Calculated properties

We ran r2SCAN on HSE06 geometries on Hf_Al-Sc_Al in w-AlN (charge -1, spin 1, about Cs symmetry, nucleus: Al with 4 N at 1.87 to 1.92 Å, 4.63 Å from the atom with the most spin) (remark: the isotropic part lacks core polarization) and found that its isotropic ²⁷Al HFCC is 7.61 MHz and its ²⁷Al dipolar hyperfine coupling b (A∥ = a_iso + 2b) is 0.44 MHz.
When Si_Al-Si_Al in sapphire (Al2O3) (charge -1, spin 1/2, about C3 symmetry, nucleus: Al with 6 O at 1.89 to 1.97 Å, 2.85 Å from the atom with the most spin) is calculated with r2SCAN on HSE06 geometries (remark: this charge is never the stable one; the isotropic part lacks core polarization), the isotropic ²⁷Al HFCC is -4.78 MHz and the ²⁷Al dipolar hyperfine coupling b (A∥ = a_iso + 2b) is 3.85 MHz.